Simulation summary

HSE06 (partly with r2SCAN force constants) + T-matrix and Boltzmann transport gives Cl on C's site in 4H-SiC (P63mc) (4H polytype, hexagonal (h) C site, charge +3, no free-carrier scattering, 1e20 defects/cm³) (remark: the same calculation in r2SCAN missed its lab check on dopants that give free carriers; from a small supercell, whose images affect the defect strongly) an average mass-only phonon-defect scattering rate at 2 THz of 0.052 ns⁻¹, an average mass-only phonon-defect scattering rate at 3 THz of 0.28 ns⁻¹, an average mass-only phonon-defect scattering rate at 4 THz of 1.0 ns⁻¹, an average mass-only phonon-defect scattering rate at 6 THz of 8.0 ns⁻¹, an average mass-only phonon-defect scattering rate at 8 THz of 47 ns⁻¹ and an average mass-only phonon-defect scattering rate at 12 THz of 22 ns⁻¹.